Simulation summary

Compound	Functional	Remark	Result
KTaO3/SrTixGe1−xO3 (x = 0.25) heterojunction grown on SrTiO3(001)	a dielectric-dependent hybrid + spin-orbit coupling	this method failed a lab check: barrier for electrons	CBO (second layer relative to the first layer) 0.681 eV
AlxGa1−xAs (x = 0.625)/InxAl1−xP (x = 0.9375) heterojunction grown on GaAs(001)	HSE06 + spin-orbit coupling	-	CBO (second layer relative to the first layer) -0.406 eV; VBO (first layer relative to the second layer) 0.027 eV; calculated band gap E_g of the first layer 1.955 eV; calculated band gap E_g of the second layer 1.576 eV
Si1−xGex (x = 0.40625)/Si0.03125Ge0.84375Sn0.125 heterojunction grown on Ge(110)	HSE06 + spin-orbit coupling	-	CBO (second layer relative to the first layer) 0.030 eV; VBO (first layer relative to the second layer) -0.592 eV; calculated band gap E_g of the first layer 0.870 eV; calculated band gap E_g of the second layer 0.308 eV
Si0.28125Ge0.71875/Ge on Si0.25Ge0.75(001)	HSE06 + spin-orbit coupling	-	CBO (second layer relative to the first layer) 0.067 eV; VBO (first layer relative to the second layer) -0.280 eV; calculated band gap E_g of the first layer 0.917 eV; calculated band gap E_g of the second layer 0.704 eV
In0.0625Al0.8125Ga0.125As/MgS heterojunction grown on Ge(110)	HSE06 + spin-orbit coupling	this method failed a lab check: barrier for electrons	CBO (second layer relative to the first layer) 0.218 eV
InxAl1−xN (x = 0.1875)/In0.0625Al0.1875Ga0.75N heterojunction grown on GaN(0001)	HSE06 + spin-orbit coupling	-	CBO (second layer relative to the first layer) -0.290 eV; calculated band gap E_g of the first layer 3.668 eV; calculated band gap E_g of the second layer 3.314 eV
In0.375Al0.375Ga0.25As0.8125P0.1875/InP on InP(001)	HSE06 + spin-orbit coupling	-	CBO (second layer relative to the first layer) -0.174 eV; VBO (first layer relative to the second layer) 0.270 eV; calculated band gap E_g of the first layer 1.288 eV; calculated band gap E_g of the second layer 1.384 eV
LaScO3/YxBi1−xInO3 (x = 0.5) heterojunction grown on LaInO3(001)	a dielectric-dependent hybrid + spin-orbit coupling	this method failed a lab check: barrier for electrons	CBO (second layer relative to the first layer) -1.364 eV
Ge/In0.0625Al0.9375As on Ge(110)	HSE06 + spin-orbit coupling	this method failed a lab check: barrier for electrons	CBO (second layer relative to the first layer) 0.022 eV
InxAl1−xAs (x = 0.5625)/In0.25Al0.75As0.75Sb0.25 heterojunction grown on InP(001)	HSE06 + spin-orbit coupling	-	CBO (second layer relative to the first layer) 0.461 eV; VBO (first layer relative to the second layer) -0.165 eV; calculated band gap E_g of the first layer 1.293 eV; calculated band gap E_g of the second layer 1.589 eV
In0.375Al0.5625Ga0.0625As/In0.4375Al0.5625As0.875P0.125 heterojunction grown on InP(110)	HSE06 + spin-orbit coupling	-	CBO (second layer relative to the first layer) 0.055 eV; VBO (first layer relative to the second layer) 0.055 eV; calculated band gap E_g of the first layer 1.431 eV; calculated band gap E_g of the second layer 1.541 eV
Ba0.5Pb0.5TiO3/LaScO3 on Ba0.5Pb0.5TiO3(001)	a dielectric-dependent hybrid + spin-orbit coupling	this method failed a lab check: barrier for electrons	CBO (second layer relative to the first layer) 2.873 eV
BaZr0.5Ti0.5O3/Ba0.5Sr0.5ZrO3 on Ba0.5Sr0.5ZrO3(001)	a dielectric-dependent hybrid + spin-orbit coupling	this method failed a lab check: barrier for electrons	CBO (second layer relative to the first layer) 1.017 eV
PbZrO3/SrSnO3 heterojunction grown on SrSnO3(001)	a dielectric-dependent hybrid + spin-orbit coupling	this method failed a lab check: barrier for electrons	CBO (second layer relative to the first layer) -0.545 eV
LaAlxSc1−xO3 (x = 0.5)/KxAg1−xTaO3 (x = 0.5) heterojunction grown on SrTiO3(001)	a dielectric-dependent hybrid + spin-orbit coupling	this method failed a lab check: barrier for electrons	CBO (second layer relative to the first layer) -2.577 eV
Zn0.875Mg0.125S/ZnS on ZnS0.9375Se0.0625(001)	HSE06 + spin-orbit coupling	-	CBO (second layer relative to the first layer) 0.020 eV; VBO (first layer relative to the second layer) -0.127 eV; calculated band gap E_g of the first layer 3.470 eV; calculated band gap E_g of the second layer 3.363 eV
In0.25Ga0.75P/GaAs0.625P0.375 on GaAs(001)	HSE06 + spin-orbit coupling	-	CBO (second layer relative to the first layer) -0.049 eV; VBO (first layer relative to the second layer) -0.264 eV; calculated band gap E_g of the first layer 1.919 eV; calculated band gap E_g of the second layer 1.605 eV
β-Ga2O3/β-(AlxIn1−x)2O3 (x = 0.75) heterojunction grown on β-Al0.5In0.25Ga1.25O3(010)	a dielectric-dependent hybrid + spin-orbit coupling	-	CBO (second layer relative to the first layer) 0.823 eV; calculated band gap E_g of the first layer 4.993 eV; calculated band gap E_g of the second layer 6.049 eV
ZnSe/Hg0.4375Zn0.5625S0.8125Te0.1875 heterojunction grown on GaAs(001)	HSE06 + spin-orbit coupling	-	CBO (second layer relative to the first layer) -0.888 eV; VBO (first layer relative to the second layer) -0.165 eV; calculated band gap E_g of the first layer 2.318 eV; calculated band gap E_g of the second layer 1.266 eV
Si/Si0.8125Ge0.1875 on Si(001)	HSE06 + spin-orbit coupling	-	CBO (second layer relative to the first layer) 0.055 eV; VBO (first layer relative to the second layer) -0.197 eV; calculated band gap E_g of the first layer 1.123 eV; calculated band gap E_g of the second layer 0.980 eV
GaAs1−xPx (x = 0.125)/AlAs1−xPx (x = 0.3125) heterojunction grown on GaAs(001)	HSE06 + spin-orbit coupling	-	CBO (second layer relative to the first layer) -0.129 eV; VBO (first layer relative to the second layer) 0.658 eV; calculated band gap E_g of the first layer 1.401 eV; calculated band gap E_g of the second layer 1.930 eV
GaN/InxAl1−xN (x = 0.125) heterojunction grown on GaN(10−10)	HSE06 + spin-orbit coupling	-	CBO (second layer relative to the first layer) 0.519 eV; calculated band gap E_g of the first layer 3.222 eV; calculated band gap E_g of the second layer 4.139 eV
In0.6875Ga0.3125As0.4375Sb0.5625/In0.1875Al0.3125Ga0.5Sb heterojunction grown on AlAs0.125Sb0.875(001)	HSE06 + spin-orbit coupling	-	CBO (second layer relative to the first layer) 0.861 eV; VBO (first layer relative to the second layer) -0.081 eV; calculated band gap E_g of the first layer 0.133 eV; calculated band gap E_g of the second layer 0.914 eV
AlxGa1−xP (x = 0.625)/Al0.9375Ga0.0625As0.25P0.75 heterojunction grown on Al0.875Ga0.125P(001)	HSE06 + spin-orbit coupling	-	CBO (second layer relative to the first layer) -0.171 eV; VBO (first layer relative to the second layer) -0.030 eV; calculated band gap E_g of the first layer 2.227 eV; calculated band gap E_g of the second layer 2.026 eV